compound; symmetry; system; theory; remark; result
orthorhombic Ti3Se; Cmcm, orthorhombic; -; WC; -; average DOS within approximately ±0.2 eV of the Fermi level 0.811 states/eV per atom
orthorhombic CaPtPb2O6; Cmmm, orthorhombic; uniaxial strain ε = +3% along [100]; MS-B86bl; doubtful: the average over energy may be far from the value at the Fermi level itself, and can even change the other way; average DOS within approximately ±0.2 eV of the Fermi level 0.298 states/eV per atom
hexagonal Ta4Al3; P6/mmm, hexagonal; -; HSEsol; -; average DOS within approximately ±0.2 eV of the Fermi level 0.578 states/eV per atom
Ba2CoIn; R3m; -; vdW-DF-cx; -; "average DOS within approximately ±0.2 eV of the Fermi level 1.033 states/eV per atom; Fermi velocity averaged over the Fermi surface 2.400 10⁵ m/s"
orthorhombic Hf2W2N3; Imm2, orthorhombic; -; DFT (PBEsol); -; "average DOS within approximately ±0.2 eV of the Fermi level 0.475 states/eV per atom; modulus of rigidity (Hill average) 136.6 GPa; isotropic Young's modulus in the Voigt–Reuss–Hill (VRH) scheme 356.4 GPa; isotropic Poisson ratio (VRH) 0.305; longitudinal wave speed cL in a polycrystal 5.609 km s⁻¹; vt (polycrystal) 2.971 km s⁻¹"
cubic Rh2CuSi; Fm-3m, cubic; -; r2SCAN+rVV10; -; "average DOS within approximately ±0.2 eV of the Fermi level 0.361 states/eV per atom; Fermi velocity averaged over the Fermi surface 5.584 10⁵ m/s; ħω_p (directional average) 5.526 eV; bulk resistivity × MFP, directional mean 11.60 10⁻¹⁶ Ω m²"
orthorhombic NbPt; Amm2, orthorhombic; uniaxial strain ε = +1% along [001]; DFT (LDA); -; "average DOS within approximately ±0.2 eV of the Fermi level 1.080 states/eV per atom; strain energy Es 1.231 meV atom⁻¹; σ (uniaxial, tension positive) 2.079 GPa"
CoPt3; Pm-3m; -; DFT (r2SCAN); doubtful; "average DOS within approximately ±0.2 eV of the Fermi level 0.747 states/eV per atom; Fermi velocity averaged over the Fermi surface 4.143 10⁵ m/s; spin polarisation in the vicinity of the Fermi level -14.82 %"
HfZr2Se3Te3; P3m1; at 3 GPa; DFT (LDA); -; average DOS within approximately ±0.2 eV of the Fermi level 0.273 states/eV per atom
tetragonal TiPd2Cd; P4/mmm, tetragonal; in the TiPd2In lattice; DFT (PBEsol); -; "average DOS within approximately ±0.2 eV of the Fermi level 0.998 states/eV per atom; Fermi velocity averaged over the Fermi surface 2.697 10⁵ m/s; ħω_p (directional average) 4.279 eV; intraband plasma frequency ωp (E ∥ ab) 4.456 eV; intraband plasma frequency ωp (E ∥ c) 3.901 eV; bulk resistivity × MFP, directional mean 10.11 10⁻¹⁶ Ω m²"
PbSi3CGe3; Amm2; +0.75% biaxial strain in the (010) plane; DFT (r2SCAN); -; "average DOS within approximately ±0.2 eV of the Fermi level 0.238 states/eV per atom; strain energy Es 0.590 meV atom⁻¹; half-trace of the in-plane stress tensor (compression negative) 0.701 GPa"
MoPd3; Pmm2; -; DFT (r2SCAN); -; "average DOS within approximately ±0.2 eV of the Fermi level 1.080 states/eV per atom; Fermi velocity averaged over the Fermi surface 3.169 10⁵ m/s; ħω_p (directional average) 5.066 eV; bulk resistivity × MFP, directional mean 7.200 10⁻¹⁶ Ω m²"